interstitial O at a Σ17 61.9° (1 -5 5)/(-7 -1 1) asymmetric GB in bcc Mo, site ranked 38 of 60 by stability with a machine-learned interatomic potential (1 = most stable), 0.71 solute atoms/nm²
functional: PBEsol
remark: not checked against measurements; may depend on the cell's size
binding energy relative to the solute's most stable bulk Mo site, negative when bound: -0.75 eV

cleavage of surface-bound SiH<sub>2</sub>N(C(CH<sub>3</sub>)(NCH<sub>3</sub>))(CH<sub>3</sub>) into SiHN(C(CH<sub>3</sub>)(NCH<sub>3</sub>))(CH<sub>3</sub>) and H adsorbates on MnP-type RhSi(011) with silicon termination (lattice constants b < a < c)
functional: rev-vdW-DF2
remark: not checked against measurements
ΔE<sub>r</sub> (each adsorbed species calculated separately): -0.17 eV

amorphous InGaZnO4 of low density (5.24 g/cm³), O atom (bonded to 2 In and 2 Zn; 3.50 Å from the defect) at interstitial H (charge +1; as a hydroxyl; nearest metals Zn at 2.4 Å, Zn at 2.5 Å, In at 2.7 Å, Ga at 3.5 Å and In at 3.6 Å)
functional: LAK on r2SCAN geometries
remark: such values missed their lab check; a learned potential made the glass
nuclear quadrupole coupling constant C_Q of ¹⁷O: 1.58 MHz

2×1-reconstructed Si<sub>0.5</sub>Ge<sub>0.5</sub>(100) surface, one Cl per dimer atom, etch step (*Si)SiCl3 + HCl(g) → *SiH + SiCl4(g) (HCl breaking the last Si-Si back bond; once the site has reacted with 2 Cl2), lateral cell area of 1.22 nm²
functional: r2SCAN+rVV10
remark: not checked against measurements; includes the strain of a crowded layer; one random arrangement of the alloy
adsorption energy before reaction (negative if bound): -0.21 eV

SO<sub>2</sub>/a-SiO<sub>2</sub> with 4.1 surface OH groups per nm², coverage 0.69 per nm², reacted: 1 of its O on 1 Si, its S on 1 O, inserted into a surface bond, and in the surface 1 Si-O bond opened
functional: r2SCAN+rVV10
remark: this method missed its lab check; one small patch, and a learned potential made the glass; the surface is metastable, as it has a lower form; other products may be lower
adsorption energy with surface reaction, referenced to the gas-phase molecule (exothermic negative): -0.85 eV

cubic Cu in Fm-3m, interstitial H atom, ground-state configuration along the migration path
functional: RPBE
remark: the same calculation in PBEsol missed its lab check
diagonal component of the isotropic elastic dipole tensor, P<sub>11</sub> = P<sub>22</sub> = P<sub>33</sub> (positive for lattice expansion): 2.1 eV

intermediate minimum on the potential energy surface for the gas-phase ligand exchange MoO<sub>2</sub>Br<sub>2</sub> + AlI<sub>3</sub> → MoO<sub>2</sub>BrI + AlBrI<sub>2</sub>, singlet state, old and new bonds both present
functional: r2SCAN-D4//ωB97X-D3(BJ)
remark: not checked against measurements
ΔH_298 with respect to the isolated reactants: -31.0 kJ/mol

zirconium at the Σ5 (001) twist grain boundary in face-centered cubic rhodium, one impurity atom per 0.72 nm²
functional: RPBE
remark: the same calculation in r2SCAN missed its lab check
ΔE<sub>seg</sub> for the most stable segregation site, bulk Rh substitutional reference (negative = attractive): -0.50 eV

GB diffusion of Se in the Σ5 (210)[001] symmetric tilt GB of fcc Ag
functional: r2SCAN
remark: this method missed its lab check; may depend on the cell's width
excess energy of the Se_Ag–V_Ag defect complex over the most favorable Se state there: 0.09 eV

clean copper (111) versus OH-terminated amorphous HfO<sub>2</sub> (6.7 OH/nm²), initial uptake of HfCl4 after the inhibitor iodoethane (100 Pa; a layer with a one-molecule gap in each cell wherever it stays), precursor partial pressure 10 Pa
functional: transition-state theory on rev-vdW-DF2//r2SCAN+rVV10 (no better than guessing on published processes)
remark: this method missed its lab check on sticking probabilities; first steps on ideal surfaces, not a film's selectivity; one patch of a glass that a learned potential made; the limits are for a further step that takes 1 s or no time; this approach missed its lab check on selectivity; uptake on HfO2 may be too high
lower bound on the orders of magnitude by which uptake is faster on Cu(111) than on HfO<sub>2</sub> at 150 °C: -8.8
lower bound on the orders of magnitude by which uptake is faster on Cu(111) than on HfO<sub>2</sub> at 250 °C: -10.2
lower bound on the orders of magnitude by which uptake is faster on Cu(111) than on HfO<sub>2</sub> at 350 °C: -11.1
upper estimate of log10 of the uptake rate on Cu(111) relative to HfO<sub>2</sub> at 150 °C: 0.0
upper estimate of log10 of the uptake rate on Cu(111) relative to HfO<sub>2</sub> at 250 °C: 0.0
upper estimate of log10 of the uptake rate on Cu(111) relative to HfO<sub>2</sub> at 350 °C: -0.1

hydroxylated wz-ZnO(0001) (5.6 μ-OH nm⁻²), surface Zn atom (bonded to 3 O, and to O of the adsorbate; 1.3 Å below the adsorbate-free surface's top heavy atom; Zn-O 1.96 to 2.00 Å, Zn-adsorbate O 1.93 Å) beside intact adsorbed acetic acid, surface coverage 0.92 nm⁻²
functional: r2SCAN ΔSCF on r2SCAN+rVV10 geometries
remark: the slab has an unscreened polarization field; the slab's own field lowers the top's lines by roughly 0.2 eV against the substrate's; at best metastable, as a reacted form is lower; a bond of the surface opens
XPS chemical shift of Zn 2p3/2 from the substrate component: -0.18 eV
Zn 2p3/2 XPS shift due to initial-state effects, measured from the substrate's own peak: -0.34 eV

layered hexagonal AlN alloyed with Mg and Hf (4.17% and 4.17% of the cation sublattice, respectively), flat layers imposed, fully relaxed, single Al<sub>44</sub>Mg<sub>2</sub>Hf<sub>2</sub>N<sub>48</sub> SQS
functional: r2SCAN+rVV10
remark: the same calculation in HSE06 missed its lab check
calculated E<sub>gap</sub> (counting any defect levels): 3.5 eV

cubic Rh-Al compound RhAl in Pm-3m, random distribution of Cu on the Al sublattice, concentration 12% on the aluminum sublattice, 6.1 per 100 sites overall, frozen ions, orientationally averaged
functional: r2SCAN + Kubo-Greenwood on PBEsol geometries
remark: not checked against measurements; the extrapolation to zero broadening is over 20% unsure
residual electrical resistivity: 35.0 μΩ·cm
ratio of residual resistivity ρ<sub>0</sub> to defect content: 5.7 μΩ cm per % of sites

the gas-phase reaction Ta(NEt2)5 + H2O → Ta(NEt2)4(OH) + HNEt2
functional: ωB97M-V//PBE0-D3(BJ)
remark: not checked against measurements
ΔrH(298 K): -55.6 kJ/mol
ΔG<sub>rxn</sub> at 298 K and 1 bar: -73 kJ/mol
ΔG<sub>rxn</sub> at 500 K and 1 bar: -84 kJ/mol
ΔG<sub>rxn</sub> at 700 K and 1 bar: -95 kJ/mol

rock salt TiN in Fm-3m, defect pair of a Zn dopant on a Ti site and a Ti vacancy, ground-state configuration along the migration path
functional: r2SCAN
remark: a rival form or path lies close; not checked against measurements
minimum principal component of the elastic dipole tensor (positive = expansive): -6.6 eV
intermediate eigenvalue of the elastic dipole tensor (positive for lattice expansion): -3.4 eV
largest principal value of the elastic dipole tensor (positive for lattice expansion): -3.4 eV

surface of amorphous HfO<sub>2</sub>, initially clean, with HCl adsorbed at an areal density of 2.5 nm⁻², lateral cell area of 1.20 nm²
functional: r2SCAN+rVV10
remark: a rebuilt layer, which a real surface needn't reach; one patch of a glass that a learned potential made
mean Bader charge before modification of surface O bonded to 1 H of the added atoms: -1.28 e
average Bader charge on surface O atoms with 1 added H, after surface modification: -1.30 e
mean interatomic distance, prior to modification, along the O–Hf back bonds that stay intact, for surface O binding 1 added H: 1.979 Å
average length of the unbroken O–Hf back bonds after surface modification, for surface O atoms with 1 added H attached: 2.156 Å